{"formula": "Er5Ni2Ru4Sn4Si4Te2", "sg": "I4/mmm", "xc": "r2SCAN", "average volume per atom [Å^3/atom]": 19.9}
{"formula": "AlAs3HgSi", "sg": "C222, orthorhombic", "xc": "r²SCAN+rVV10", "average volume per atom [Å^3/atom]": 23.4}